[PBEsol on r²SCAN geometries] amorphous Cu50Zr50 with one Zr atom replaced by Sn, averaged over sites (remark: not checked against measurements; a learned potential made the glass; only 1 site gave a value; sites were chosen for an easy hop of the host's atom): attractive interaction energy with a neighbouring Zr vacancy (negative if repulsive) = -0.03 eV, activation barrier for a jump into an adjacent vacant Zr site = 0.48 eV
[RPBE on r²SCAN geometries] amorphous Ru50Zr50 with one Zr atom replaced by Re, averaged over sites (remark: not checked against measurements; a learned potential made the glass; only 1 site gave a value; sites were chosen for an easy hop of the host's atom): attractive interaction energy with a neighbouring Zr vacancy (negative if repulsive) = -0.04 eV, activation barrier for a jump into an adjacent vacant Zr site = 0.79 eV